First-principles data

| crystal | space group | case | functional | remark | result |
|---|---|---|---|---|---|
| C₃Ge₂S₃SiZn₃ | P31m | - | WC | - | direction-averaged hole mass mh (harmonic mean) 0.513 m₀ |
| IrSiTa | Pnma | neutral tantalum antisite on the iridium site (Ta_{Ir}), calculated in a cell of 24 atoms | HSE06 hybrid DFT | - | density of states N(E) averaged over approximately EF ± 0.4 eV 0.270 states/eV per atom |
| Al₅Co₄Ta | P4/mmm | - | mBEEF | doubtful: it includes the strain energy of another functional's geometry | formation energy -0.61 eV per atom |
| MgLaPd2Zn | I-4m2 | neutral Zn-on-Pd antisite, 25-atom cell | r2SCAN meta-GGA | - | density of states N(E) averaged over approximately EF ± 0.4 eV 0.500 states/eV per atom |